DFT results

B3LYP-D4/C-PCM with no outer waters run on [WO2Cl2(H2O)2] in water, singlet with a distorted octahedral ligand arrangement finished: highest harmonic wavenumber = 3814 cm-1
ωB97M(2) with measured sublimation enthalpies and rev-vdW-DF2's formation energy of the solid run on reaction RuH2(PF3)4(g) + Al(CH3)3(g) + 1/2 H2(g) → RuAl(s) + 4 PF3(g) + 3 CH4(g) (remark: the same calculation in ωB97M-V missed its lab check) finished: reaction enthalpy at 298 K = -0.41 eV
rev-vdW-DF2 run on (2,4-dimethylpentadienyl)(ethylcyclopentadienyl)ruthenium adsorbed on bare RuO2(110), molecularly adsorbed at 0.85 per nm² (remark: the same calculation in r2SCAN+rVV10 missed its lab check) finished: adsorption energy (negative if bound) = -1.65 eV
ωB97M-V/SMD//B3LYP-D4 run on the aqueous cleavage of the Si-H bond of Si(SiH3)3-H (a cluster model of silicon) by HF2⁻ with NH4⁺, 3 further explicit waters, etchant at 1 mol/L, its parts already together, associative path (remark: this method missed its lab check) finished: gas-phase electronic part of the Gibbs energy barrier at 25 °C = 65.6 kJ/mol, continuum solvation part of the Gibbs energy barrier at 25 °C = -24.0 kJ/mol, zero-point part of the Gibbs energy barrier at 25 °C = -2.8 kJ/mol, thermal enthalpy part of the Gibbs energy barrier at 25 °C = 2.6 kJ/mol, entropic (-TΔS) part of the Gibbs energy barrier at 25 °C = 47.4 kJ/mol
HSE06 hybrid DFT run on H on O's site in a stack of monoclinic HfO2(001) between Ti3AlC(001) electrodes, 1.6 Å from the electrode's outer plane at interface 1, at a site bonded to 2 Hf + 1 Ti, 7.5×10¹³ per cm² (remark: one site in one model; run without spin; only its sign was checked against measurements) finished: shift of the electron barrier (positive if the effective work function rises) = 0.14 eV
r2SCAN meta-GGA run on stack of monoclinic HfO2(010) between TiN(001) electrodes with 3.7 more O per nm², the stack's interface 2 (remark: one small model of the interface) finished: areal density of Ti-O bonds from electrode to oxide = 11.2 per nm², mean length of Ti-O bonds from electrode to oxide = 1.94 Å
r2SCAN+rVV10 run on perovskite SrTiO3 with 1 C for Ti in 4 formula units, stress-free, space group P1, pseudocubic axes a ≤ b ≤ c (remark: not checked against measurements; the cell is polar, so this may be a frozen ferroelectric's response; omits the quantum motion that keeps real SrTiO3 non-polar; includes local shifts around the defects) finished: ionic polarization from formal charges = 54.3 μC/cm²
r2SCAN+rVV10 run on amorphous SiBCN with 8% H (modelled as Si28B24N54C8H10), reaction Si-C + NH3 → Si-NH2 + H-C of one molecule with one Si-C bond, at one 1.77 Å bond picked for a low transition state and for a low product, with the attacked Si bonded to 2 N and 1 C, and the leaving C to 1 B and 2 Si at angles of 110° and 117° to the bond, with the molecule beside it, before it reacts (remark: the glass is a bond-switching model) finished: distance from the attacked Si to the leaving C = 1.81 Å, distance from the attacked Si to the molecule's N = 1.86 Å, distance from the molecule's N to the transferred H = 1.03 Å, distance from the leaving C to the transferred H = 3.13 Å
PBE0-D3(BJ)/SMD//B3LYP-D4 run on aqueous-phase oxidation of GeHF2-SiH3 (a model cluster for SiGe) with H2O2 at the Ge-Si bond, 3 extra explicit H2O, [etchant] = 1 M, multistep oxidation pathway (remark: this method missed its lab check) finished: Gibbs energy of the reactant complex relative to the separated reactants (25 °C) = 22.6 kJ/mol, Gibbs energy of the first intermediate relative to the separated reactants (with the bond whole, 25 °C) = 45.8 kJ/mol, Gibbs energy of the second intermediate relative to the separated reactants (with the bond broken and nothing in its place, 25 °C) = 37.7 kJ/mol, Gibbs energy of the third transition state relative to the separated reactants (Ge-O forms, O-O breaks and H transfer, 25 °C) = 80.2 kJ/mol, Gibbs energy of the product complex relative to the separated reactants (25 °C) = -415.8 kJ/mol
ωB97M-V//ωB97X-D3(BJ) run on gas-phase dissociation GeH2(thf)⁻ (in loosely held pieces) → GeH(thf)⁻ (as loosely held pieces) + H, thf: tetrahydrofuran (remark: not checked against measurements) finished: dissociation energy at 0 K = 2.88 eV
scalar-relativistic r2SCAN run on isolated neutral C–Bi atom pair, lowest-lying state found, unrestricted orbitals finished: net number of unpaired spins (1.8 Å apart) = 1
r2SCAN-D4//ωB97X-D3(BJ) run on splitting of a free RuO2Br2 molecule into neutral RuO2Br and Br fragments (remark: not checked against measurements) finished: bond dissociation energy at 0 K = 2.13 eV
PBE0-D3(BJ)//ωB97X-D3(BJ) run on gas-phase dissociation PdH(acac) → Pd(acac) + H, acac: acetylacetonato (remark: not checked against measurements) finished: bond dissociation energy at 0 K = 2.15 eV
transition-state theory on optB88-vdW//r2SCAN+rVV10 run on a-SiO2 slab with 4.1 surface OH per nm², reaction O-H* + Ru(EtCp)2 → O-Ru(EtCp)* + EtCpH (Ru(EtCp)2 = bis(ethylcyclopentadienyl)ruthenium) at a full inhibitor layer of butyl(dimethylamino)dimethylsilane (bound by SiMe2(nBu)(NMe2) + H* → SiC6H15* + C2H7N; 2.1 per nm²), less one molecule per cell,, 10 Pa gas pressure, 1.45 nm² cell (remark: not checked against measurements; an unconfirmed saddle; one patch of a glass that a learned potential made; the slab has a lower form; with estimated vibrations) finished: Arrhenius activation energy of the reaction from the adsorbed state (250 °C) = 1.87 eV, log10 of the rate constant of the reaction from the adsorbed state in s⁻¹ (250 °C) = -6.1, log10 of the reverse rate constant in s⁻¹ (250 °C) = 8.2, log10 of the reaction probability per collision (250 °C) = -17.1
HSE06 on r2SCAN geometries run on amorphous In-Ga-Zn oxide (In:Ga:Zn = 5:1:3), In atom (neighbours O at 2.08, 2.15, 2.18, 2.22, 2.31 and 2.37 Å; nearest metal Zn at 3.01 Å; 2.67 Å from the defect) at interstitial H (charge 0; as H on metal; nearest metals Zn at 1.7 Å, In at 2.7 Å, In at 2.9 Å, Zn at 2.9 Å and In at 3.5 Å) (remark: a learned potential made the glass; the structure isn't a minimum in HSE06; this form is never the stable one in HSE06) finished: net s spin on the atom (in its PAW sphere) = -0.003 electrons, net p spin on the atom (in its PAW sphere) = -0.003 electrons, net d spin on the atom (in its PAW sphere) = 0.000 electrons
ωB97M-V//ωB97X-D3(BJ) run on fragmentation of gaseous CBr2I⁺ to CBr2⁺ and a neutral I atom (remark: not checked against measurements) finished: dissociation energy at 0 K = 2.76 eV
r2SCAN+rVV10 run on antipolar o-ZrO2 (Pbca) containing 6.25% La and 6.25% Y on a cation basis plus compensating V_O on 3.12% of the O sublattice, zero stress, one Zr28La2Y2O62 special quasirandom structure (SQS) finished: mean Bader charge of La = 2.15 e, mean Bader charge of Zr = 2.68 e, mean Bader charge of Y = 2.25 e, mean Bader charge of O = -1.35 e
r2SCAN+rVV10 run on Cu2O (111) surface, no adsorbates, ligand transfer O* + Hacac → O-H* + acac*, which hands acac to a top Cu atom (originally bonded to 1 O), simulation cell with a 1.24 nm² cross-section parallel to the surface finished: length of the new O-Cu bond in the product = 1.83 Å, length of the new H-O bond in the product = 1.11 Å
ωB97M-V//PBE0-D3(BJ) run on gas-phase reaction Ta(NMe2)5 + H2 → TaH(NMe2)4 + HNMe2 (remark: not checked against measurements) finished: reaction enthalpy at 298 K = 53.8 kJ/mol, Gibbs energy of reaction at 298 K and 1 bar = 31 kJ/mol, Gibbs energy of reaction at 500 K and 1 bar = 17 kJ/mol, Gibbs energy of reaction at 700 K and 1 bar = 5 kJ/mol
B2GP-PLYP-D3(BJ)//ωB97X-D3(BJ) run on gas-phase dissociation SbH2Et → SbHEt + H (remark: not checked against measurements) finished: bond dissociation energy at 0 K = 2.73 eV
r2SCAN meta-GGA run on amorphous InGaZnO4 of low density (4.75 g/cm³), O atom (bonded to 1 Ga and 2 Zn; 3.79 Å from the defect) at interstitial H (charge -1; as a hydroxyl; nearest metals Zn at 2.5 Å, In at 2.6 Å, Zn at 2.6 Å, In at 3.0 Å and Zn at 3.0 Å) (remark: such values missed their lab check; a learned potential made the glass; it may ionize in a larger cell; metals trap two of the electrons, and in HSE06 such forms are almost never as stable as charge +1; the sign means little, as η is near 1) finished: quadrupole coupling C_Q of ¹⁷O = -2.91 MHz, field-gradient asymmetry η = 0.96
r2SCAN meta-GGA run on glassy In2O3, O atom (bonded to 4 In; 2.92 Å from the defect) at an O vacancy holding one H (charge +1; as H on metal; the missing O was bonded to 3 In; nearest metals In at 2.1 Å, In at 2.3 Å, In at 3.1 Å, In at 3.7 Å and In at 3.9 Å) (remark: not checked against measurements; a learned potential made the glass; includes a lasting rearrangement of the glass; without the cell's charged background, about 0.2 eV higher per unit of positive charge; with the core hole its sign may differ) finished: initial-state O 1s binding-energy shift (relative to its element's mean in the defect-free film) = 0.49 eV, initial-state O 1s binding-energy shift (relative to the same atom without the defect) = -0.08 eV
r2SCAN+rVV10//rev-vdW-DF2 run on an adlayer of atomic C on Si-terminated HfSi(210) (axes b < c < a), 1.07 nm² cell (remark: not checked against measurements; the surface itself rearranges) finished: mean formation energy per adsorbate (0.9 per nm², against CH4(g) and H2(g)) = 2.37 eV, mean formation energy per adsorbate (3.7 per nm², against CH4(g) and H2(g)) = 2.27 eV, mean formation energy per adsorbate (5.6 per nm², against CH4(g) and H2(g)) = 2.22 eV, mean formation energy per adsorbate (7.5 per nm², against CH4(g) and H2(g)) = 2.22 eV, mean formation energy per adsorbate (8.4 per nm², against CH4(g) and H2(g)) = 2.25 eV, mean formation energy per adsorbate (11.2 per nm², against CH4(g) and H2(g)) = 2.32 eV
B2GP-PLYP-D3(BJ)//ωB97X-D3(BJ) run on gas-phase dissociative electron attachment e⁻ + AsHMe2 → AsHMe⁻ + CH3 (remark: not checked against measurements) finished: thermochemical threshold energy at 0 K = 1.80 eV
PBEsol + defect scattering theory run on RhSi (P213), interstitial N (remark: not checked against measurements; only the initial slope, as a whole at.% may add far less; may not be converged with the cell's size) finished: residual resistivity in the dilute limit = 429 μΩ cm per at.%
PBE0-D3(BJ)/SMD//B3LYP-D4 with no outer waters run on formation of [ZrCl3(H2O)4]⁺ from [ZrCl2(H2O)6]²⁺ and Cl⁻ in aqueous solution with release of 2 H2O (remark: the same calculation in ωB97M-V/SMD missed its lab check; the method's mean absolute error on like measurements is 8.8 log units) finished: log10 of the binding constant at 25 °C = 11.7
transition-state theory on r2SCAN+rVV10 run on amorphous MoO3 with 4.1 OH per nm² (a model of molybdenum's native oxide), reaction Ru(dmpd)2 → C14H21Ru* + H* (by C-H scission; Ru(dmpd)2 = bis(2,4-dimethylpentadienyl)ruthenium), 1.46 nm² cell, gas at 10 Pa (remark: this method missed its lab check on sticking probabilities; a structure isn't fully relaxed; from a constrained structure, not a true saddle; includes a surface proton's move; its electronic state is in doubt; one patch of a glass that a learned potential made; with estimated vibrations) finished: log10 of the prefactor of the reaction from the adsorbed state in s⁻¹ (250 °C) = 12.6, log10 of the rate constant of the reaction from the adsorbed state in s⁻¹ (250 °C) = -5.5
DFT-LDA run on cubic zinc-blende ZnO with 25% of the cations substituted by Mg, zero stress, one Zn36Mg12O48 special quasirandom structure (SQS) (remark: not checked against measurements) finished: lattice constant a = 4.495 Å
rev-vdW-DF2 run on surface reaction CH3N(CH3)CHC_ads → N(CH3)2_ads + CHC_ads at the Al/Ni-terminated (110) surface of NiAl (remark: this method missed its lab check) finished: activation barrier from the adsorbed reactant = 1.19 eV
LAK on r2SCAN geometries run on non-crystalline In–Ga–Zn oxide with [In]:[Ga]:[Zn] = 1:1:4, Zn atom (bonded to 4 O; 2.44 Å from the defect) at an O vacancy (charge +2; the missing O was bonded to 1 In and 3 Zn; nearest metals In at 2.0 Å, Zn at 2.4 Å, Zn at 2.4 Å, Zn at 2.5 Å and Zn at 3.1 Å) (remark: such values missed their lab check; a learned potential made the glass) finished: quadrupole coupling C_Q of ⁶⁷Zn = 28.3 MHz
LAK run on LuNiSi2 (Cmcm), geometry optimized at the r²SCAN level, axis convention a < c < b finished: mean Fermi velocity = 7.17 ×10⁵ m/s
a mean-field microkinetic model on r2SCAN+rVV10//rev-vdW-DF2 (worse than guessing on published processes) run on thermal ALD of Ru on Ru(0001) from RuCl4, then SiH4, doses: 10 Pa for 2 s then 100 Pa for 10 s, with 5 s purges (remark: this model missed its lab check; some by-products' volatility is assumed; the precursor may be bound too weakly, as this method favours another spin; self-limited growth; the outcome rests on a by-product's vapour pressure, which is very unsure) finished: net Ru growth per cycle (400 °C) = 12 atoms/nm²